DFT results

H loss from adsorbed CH3CH(CH3)OH to give CH3CH(CH2)OH* and H* on Ru(0001) after preadsorption of 1.9 C5H5 per nm² (A = 1.59 nm²) was studied in harmonic transition-state theory on RPBE//rev-vdW-DF2 (remark: may be too fast, as any rise to the separated fragments isn't counted; the reactant is unbound in this method, so this means little), where its log10(k1/s⁻¹), forward step, T = 200 °C equals 2.3, its log10(k1/s⁻¹), forward step, T = 300 °C equals 4.0 and its log10(k1/s⁻¹), forward step, T = 400 °C equals 5.2.

Within harmonic transition-state theory on optB88-vdW//rev-vdW-DF2, Al(CH3)2Cl* → Al(CH3)2* + Cl* on Sc-precovered Al/Sc-terminated Al3Sc(111) (10.3 Sc/nm²) (A = 1.16 nm²) (remark: the same calculation in rev-vdW-DF2 missed its lab check on clean surfaces' barriers; the surface itself rearranges; the program warned about an electronic state; an adsorbed state may be short-lived; it may split as it lands; no saddle was found on the path; may be too fast, as any rise to the separated fragments isn't counted) is found to have a log10(k1/s⁻¹), forward step, T = 200 °C of 12.4, a log10(k1/s⁻¹), forward step, T = 300 °C of 12.7 and a log10(k1/s⁻¹), forward step, T = 400 °C of 13.0.

Within harmonic transition-state theory on RPBE//rev-vdW-DF2, the reaction TiCpCl3* → TiCl3* + (Cp)* on Al-terminated γ-TiAl(110) precovered with 7.3 CH3 per nm² (A = 1.37 nm²) (remark: the surface itself rearranges; may include the slab's own magnetism; the layer rearranges into a lower form than its reference; the saddle has no imaginary mode on a rigid slab; the program warned about an electronic state; counts from the reactant's rearranged layer; a lower path may have been missed; DFT didn't follow the whole path; may be too fast, as any rise to the separated fragments isn't counted; the reactant is unbound in this method, so this means little) is found to have a log10(k1/s⁻¹), forward step, T = 200 °C of -5.4, a log10(k1/s⁻¹), forward step, T = 300 °C of -2.1 and a log10(k1/s⁻¹), forward step, T = 400 °C of 0.3.

Within harmonic transition-state theory on RPBE//rev-vdW-DF2, the decomposition of AlI3* to AlI2* + I* over Al/Co-terminated CoAl(110) in the presence of coadsorbed CO (6.6 nm⁻²) (A = 0.91 nm²) (remark: the saddle has no imaginary mode on a rigid slab; the layer rearranges into a higher form than its reference, and a lower one may exist; may be too fast, as any rise to the separated fragments isn't counted; the reactant is unbound in this method, so this means little) is found to have a log10(k1/s⁻¹), forward step, T = 200 °C of -0.8, a log10(k1/s⁻¹), forward step, T = 300 °C of 1.4 and a log10(k1/s⁻¹), forward step, T = 400 °C of 3.0.

Within harmonic transition-state theory on rev-vdW-DF2, the reaction Ti(N(CH3)2)2(Cp)* → Ti(N(CH3)2)2* + (Cp)* on Si/Ti-terminated C54-TiSi2(131) (axes a < b < c) (remark: this method missed its lab check on barriers) is found to have a log10(k1/s⁻¹), forward step, T = 200 °C of -5.4, a log10(k1/s⁻¹), forward step, T = 300 °C of -2.1, a log10(k1/s⁻¹), forward step, T = 400 °C of 0.3 and a log10 of the site-normalized backward rate constant in s⁻¹ at unit coverages, 300 °C of -10.6.

Within harmonic transition-state theory on optB88-vdW//rev-vdW-DF2, the reaction BH3* → BH2* + H* on Mo(110) precovered with 6.2 I per nm² (1.12 nm² cell) (remark: the same calculation in rev-vdW-DF2 missed its lab check on clean surfaces' barriers) is found to have a log10(k1/s⁻¹), forward step, T = 200 °C of 11.5, a log10(k1/s⁻¹), forward step, T = 300 °C of 11.8, a log10(k1/s⁻¹), forward step, T = 400 °C of 12.0 and a log10 of the site-normalized backward rate constant in s⁻¹ at unit coverages, 300 °C of 8.4.

the reaction Ni(CH2CHCH2)(Cp)* → Ni(CH2CCH2)(Cp)* + H* on Si-terminated NiSi2(111) precovered with 5.2 CH2CHCH2 per nm² (1.15 nm² cell) was studied in harmonic transition-state theory on rev-vdW-DF2 (remark: this method missed its lab check on clean surfaces' barriers; the surface itself rearranges; the layer rearranges into a lower form than its reference; the layer has a lower arrangement that the search missed; counts from the reactant's rearranged layer; the top may be too high, as its layer is in a higher form than the reactant's; the search may have missed a lower arrangement of the layer; may be too fast, as any rise to the separated fragments isn't counted), where its log10(k1/s⁻¹), forward step, T = 200 °C equals -13.3, its log10(k1/s⁻¹), forward step, T = 300 °C equals -9.0 and its log10(k1/s⁻¹), forward step, T = 400 °C equals -6.0.

adsorbed Al(CH3)ClI → adsorbed Al(CH3)I + adsorbed Cl on η2-CuAl(001) with Al/Cu termination, lattice axes labelled so that b < c < a was studied in harmonic transition-state theory on optB88-vdW//rev-vdW-DF2 (remark: the same calculation in rev-vdW-DF2 missed its lab check on barriers), where its log10(k1/s⁻¹), forward step, T = 200 °C equals 9.4, its log10(k1/s⁻¹), forward step, T = 300 °C equals 10.0, its log10(k1/s⁻¹), forward step, T = 400 °C equals 10.5, its log10 of the site-normalized backward rate constant in s⁻¹ at unit coverages, 300 °C equals 10.6 and its reactive sticking coefficient at 300 °C (log10) equals 0.0.

Within harmonic transition-state theory on optB88-vdW//rev-vdW-DF2, the reaction SiCl* → Cl* + Si* on Si-terminated NbSi2(10-12) precovered with 3.9 N per nm² (A = 1.53 nm²) (remark: the same calculation in rev-vdW-DF2 missed its lab check on clean surfaces' barriers; the surface itself rearranges; the layer has a lower arrangement that the search missed; the search may have missed a lower arrangement of the layer) is found to have a log10(k1/s⁻¹), forward step, T = 200 °C of 8.3, a log10(k1/s⁻¹), forward step, T = 300 °C of 9.0 and a log10(k1/s⁻¹), forward step, T = 400 °C of 9.5.

Within harmonic transition-state theory on optB88-vdW//rev-vdW-DF2, NiI2(ads) → NiI(ads) + I(ads) on Al-terminated Ni2Al3(10-11) (remark: the same calculation in rev-vdW-DF2 missed its lab check on barriers) is found to have a log10(k1/s⁻¹), forward step, T = 200 °C of 11.6, a log10(k1/s⁻¹), forward step, T = 300 °C of 11.8, a log10(k1/s⁻¹), forward step, T = 400 °C of 11.8 and a log10 of the site-normalized backward rate constant in s⁻¹ at unit coverages, 300 °C of 11.1.

the reaction Co(iPr-amd)2* + O* → Co(iPr-amd)* + CH3CH(CH3)NC(CH3)(O)NCH(CH3)CH3* on Co(0001) (iPr-amd: N,N'-diisopropylacetamidinate) was studied in harmonic transition-state theory on optB88-vdW//rev-vdW-DF2 (remark: the same calculation in rev-vdW-DF2 missed its lab check on barriers; close to its periodic image, so may depend on the cell's size; the barrier may be too low, as DFT didn't follow the whole path; the barrier may be far too high, as the path may not begin at the reactant's lowest pose; only an estimate, as no saddle converged), where its log10(kf/s⁻¹) at 200 °C, per site at unit coverages equals -17.8, its log10(kf/s⁻¹) at 300 °C, per site at unit coverages equals -13.1, its log10(kf/s⁻¹) at 400 °C, per site at unit coverages equals -9.9 and its log10 of the site-normalized backward rate constant in s⁻¹ at unit coverages, 300 °C equals -3.0.

the decomposition of chemisorbed or physisorbed Al(C2H5)Cl to surface-bound Al(C2H5) and Cl on Al/Ru-terminated RuAl(110) was studied in harmonic transition-state theory on rev-vdW-DF2 (remark: this method missed its lab check on barriers), where its log10(k1/s⁻¹), forward step, T = 200 °C equals 11.6, its log10(k1/s⁻¹), forward step, T = 300 °C equals 11.9, its log10(k1/s⁻¹), forward step, T = 400 °C equals 12.1 and its log10 of the site-normalized backward rate constant in s⁻¹ at unit coverages, 300 °C equals 11.3.

Within harmonic transition-state theory on RPBE//rev-vdW-DF2, the reaction Ni(tmeda)Cl2* + H* → Ni(tmeda)Cl* + HCl* on Al/Ni-terminated NiAl(110) precovered with 11.0 H per nm² (1.64 nm² cell, tmeda: tetramethylethylenediamine) (remark: may be too fast, as any rise to the separated fragments isn't counted) is found to have a log10(kf/s⁻¹) at 200 °C, per site at unit coverages of 2.5, a log10(kf/s⁻¹) at 300 °C, per site at unit coverages of 4.4 and a log10(kf/s⁻¹) at 400 °C, per site at unit coverages of 5.7.

Within harmonic transition-state theory on RPBE//rev-vdW-DF2, the reaction Mo(N(CH3)2)4* → Mo(CH3NCH2)(N(CH3)2)3* + H* on Si-terminated tetragonal MoSi2(112) precovered with 4.8 H per nm² (1.65 nm² cell) (remark: the surface itself rearranges; may be too fast, as any rise to the separated fragments isn't counted) is found to have a log10(k1/s⁻¹), forward step, T = 200 °C of 3.0, a log10(k1/s⁻¹), forward step, T = 300 °C of 4.8 and a log10(k1/s⁻¹), forward step, T = 400 °C of 6.1.

the reaction Rh(C2H4)(Cp)* → Rh(Cp)* + C2H4* on Rh(100) was studied in harmonic transition-state theory on rev-vdW-DF2 (remark: this method missed its lab check on barriers; a bond is so stretched that an adsorbate may be little more than its pieces; a pose with a barely broken bond is lower; the barrier may be far too high, as the path may not begin at the reactant's lowest pose), where its log10(k1/s⁻¹), forward step, T = 200 °C equals 6.0, its log10(k1/s⁻¹), forward step, T = 300 °C equals 7.2 and its log10(k1/s⁻¹), forward step, T = 400 °C equals 8.0.

O2* → 2 O* on O-precovered Ir(211) (9.1 O/nm²) (A = 1.09 nm²) was studied in harmonic transition-state theory on RPBE//rev-vdW-DF2 (remark: the layer rearranges into a higher form than its reference, and a lower one may exist; the layer has a lower arrangement that the search missed; the search may have missed a lower arrangement of the layer), where its log10(k1/s⁻¹), forward step, T = 200 °C equals 10.7, its log10(k1/s⁻¹), forward step, T = 300 °C equals 11.1, its log10(k1/s⁻¹), forward step, T = 400 °C equals 11.4 and its log10 of the site-normalized backward rate constant in s⁻¹ at unit coverages, 300 °C equals 0.2.

breakdown of SiI2OCH(CH3)2 already adsorbed on Si/Ti-terminated Ti5Si3(0001) into CH3CH(CH3)O* and SiI2* was studied in harmonic transition-state theory on optB88-vdW//rev-vdW-DF2 (remark: the same calculation in rev-vdW-DF2 missed its lab check on barriers; the program warned about an electronic state; the saddle has no imaginary mode on a rigid slab), where its log10(k1/s⁻¹), forward step, T = 200 °C equals 3.0, its log10(k1/s⁻¹), forward step, T = 300 °C equals 4.8, its log10(k1/s⁻¹), forward step, T = 400 °C equals 6.0 and its log10 of the site-normalized backward rate constant in s⁻¹ at unit coverages, 300 °C equals -5.5.

the reaction Zr(cyclo[C(CH2)CHCHCHCH])* → Zr* + cyclo[C(CH2)CHCHCHCH]* on Si-terminated ZrSi2(021) (axes c < a < b) was studied in harmonic transition-state theory on rev-vdW-DF2 (remark: this method missed its lab check on barriers; a much lower path may exist), where its log10(k1/s⁻¹), forward step, T = 200 °C equals -11.8, its log10(k1/s⁻¹), forward step, T = 300 °C equals -7.4, its log10(k1/s⁻¹), forward step, T = 400 °C equals -4.4 and its log10 of the site-normalized backward rate constant in s⁻¹ at unit coverages, 300 °C equals 5.2.

the reaction Ni(tmeda)Cl2* → Ni(CH3N(CH2)CH2CH2N(CH3)CH3)Cl2* + H* on Ni/Si-terminated NiSi(111) precovered with 3.9 I per nm² (1.54 nm² cell, tmeda: tetramethylethylenediamine) was studied in harmonic transition-state theory on RPBE//rev-vdW-DF2 (remark: the barrier may be too high, as the path starts above the reactants' lowest state; the barrier may be too low, as DFT didn't follow the whole path; may be too fast, as any rise to the separated fragments isn't counted; may be bound too weakly, as this method favours another spin; the reactant is unbound in this method, so this means little), where its log10(k1/s⁻¹), forward step, T = 200 °C equals -6.9, its log10(k1/s⁻¹), forward step, T = 300 °C equals -3.4 and its log10(k1/s⁻¹), forward step, T = 400 °C equals -0.9.

the decomposition of chemisorbed or physisorbed CH3CCHC(CH3)O to surface-bound CH3CCHCCH3 and O on Co/Si-terminated CoSi2(110) was studied in harmonic transition-state theory on optB88-vdW//rev-vdW-DF2 (remark: the same calculation in rev-vdW-DF2 missed its lab check on barriers), where its log10(k1/s⁻¹), forward step, T = 200 °C equals 6.6, its log10(k1/s⁻¹), forward step, T = 300 °C equals 7.6, its log10(k1/s⁻¹), forward step, T = 400 °C equals 8.4 and its log10 of the site-normalized backward rate constant in s⁻¹ at unit coverages, 300 °C equals -6.5.

Within harmonic transition-state theory on optB88-vdW//rev-vdW-DF2, the reaction Co(acac)2* → Co(CH3C(O)CHC(CH2)O)(acac)* + H* on Co/Si-terminated CoSi(100) precovered with 3.8 I per nm² (1.56 nm² cell, acac: acetylacetonate) (remark: the same calculation in rev-vdW-DF2 missed its lab check on clean surfaces' barriers; a pose with a barely broken bond is lower; an adsorbed state may be short-lived; the barrier may be too high, as the path starts above the reactants' lowest state; the search may have missed a lower arrangement of the layer; may be too fast, as any rise to the separated fragments isn't counted) is found to have a log10(k1/s⁻¹), forward step, T = 200 °C of -1.2, a log10(k1/s⁻¹), forward step, T = 300 °C of 1.1 and a log10(k1/s⁻¹), forward step, T = 400 °C of 2.7.

Al(C2H5)2_ads + CuCl_ads → Al(C2H5)2Cl_ads + Cu_ads on mixed Al/Cu-terminated θ-CuAl2(101) was studied in harmonic transition-state theory on RPBE//rev-vdW-DF2 (remark: the saddle is only one stage's, and another may be higher; DFT didn't follow the whole path), where its log10(kf/s⁻¹) at 200 °C, per site at unit coverages equals 10.9, its log10(kf/s⁻¹) at 300 °C, per site at unit coverages equals 11.1, its log10(kf/s⁻¹) at 400 °C, per site at unit coverages equals 11.2 and its log10 of the site-normalized backward rate constant in s⁻¹ at unit coverages, 300 °C equals 9.4.

Within harmonic transition-state theory on r2SCAN+rVV10//rev-vdW-DF2, the reaction Si2H6* + I* → SiH3SiH2* + HI* on Si-terminated HfSi(210) (axes b < c < a) (remark: the same calculation in rev-vdW-DF2 missed its lab check on barriers; an adsorbate has partly split; the barrier may be too low, as DFT didn't follow the whole path; the barrier may be far too high, as the path may not begin at the reactant's lowest pose) is found to have a log10(kf/s⁻¹) at 200 °C, per site at unit coverages of -5.9, a log10(kf/s⁻¹) at 300 °C, per site at unit coverages of -2.4, a log10(kf/s⁻¹) at 400 °C, per site at unit coverages of 0.1 and a log10 of the site-normalized backward rate constant in s⁻¹ at unit coverages, 300 °C of 6.7.

Within harmonic transition-state theory on optB88-vdW//rev-vdW-DF2, the CH–H bond-breaking step CH2* → CH* + H* on Al-terminated D023-ZrAl3(110) (remark: the same calculation in rev-vdW-DF2 missed its lab check on barriers) is found to have a log10(k1/s⁻¹), forward step, T = 200 °C of 1.6, a log10(k1/s⁻¹), forward step, T = 300 °C of 3.6, a log10(k1/s⁻¹), forward step, T = 400 °C of 5.0 and a log10 of the site-normalized backward rate constant in s⁻¹ at unit coverages, 300 °C of 5.7.

the reaction Hf(NH2)CpCl2* → Hf(NH2)Cl2* + (Cp)* on Hf/N-terminated HfN(100) was studied in harmonic transition-state theory on rev-vdW-DF2 (remark: this method missed its lab check on barriers; close to its periodic image, so may depend on the cell's size), where its log10(k1/s⁻¹), forward step, T = 200 °C equals 5.5, its log10(k1/s⁻¹), forward step, T = 300 °C equals 7.0, its log10(k1/s⁻¹), forward step, T = 400 °C equals 8.1 and its log10 of the site-normalized backward rate constant in s⁻¹ at unit coverages, 300 °C equals 10.1.

H elimination from adsorbed SiH2I2 to adsorbed SiHI2 on Si-terminated PtSi(011) (lattice axes b < a < c) carrying 15.8 preadsorbed Si/nm² (A = 1.58 nm²) was studied in harmonic transition-state theory on optB88-vdW//rev-vdW-DF2 (remark: the same calculation in rev-vdW-DF2 missed its lab check on clean surfaces' barriers; the search may have missed a lower arrangement of the layer), where its log10(k1/s⁻¹), forward step, T = 200 °C equals 7.6, its log10(k1/s⁻¹), forward step, T = 300 °C equals 8.5, its log10(k1/s⁻¹), forward step, T = 400 °C equals 9.1 and its reactive sticking coefficient at 300 °C (log10) equals -2.2.

Within harmonic transition-state theory on rev-vdW-DF2, SiH3N(CH3)2* → SiH2N(CH3)2* + H* on F-precovered, Si-terminated TaSi2(10-12) (15.7 F/nm²) (A = 1.53 nm²) (remark: this method missed its lab check on clean surfaces' barriers; the surface itself rearranges; the layer rearranges into a lower form than its reference; it may split as it lands; the layer has a lower arrangement that the search missed; the barrier may be too high, as the path starts above the reactants' lowest state; counts from the reactant's rearranged layer; the top may be too high, as its layer is in a higher form than the reactant's; the search may have missed a lower arrangement of the layer; may include a further rebuilding of the surface; may be too fast, as any rise to the separated fragments isn't counted) is found to have a log10(k1/s⁻¹), forward step, T = 200 °C of 3.5, a log10(k1/s⁻¹), forward step, T = 300 °C of 5.1 and a log10(k1/s⁻¹), forward step, T = 400 °C of 6.2.

Within harmonic transition-state theory on rev-vdW-DF2, the dissociation of adsorbed AlF3 into adsorbed AlF2 and F on Pt(111) (remark: this method missed its lab check on barriers) is found to have a log10(k1/s⁻¹), forward step, T = 200 °C of -0.1, a log10(k1/s⁻¹), forward step, T = 300 °C of 2.2, a log10(k1/s⁻¹), forward step, T = 400 °C of 3.7, a log10 of the site-normalized backward rate constant in s⁻¹ at unit coverages, 300 °C of 11.9 and a reactive sticking coefficient at 300 °C (log10) of -5.2.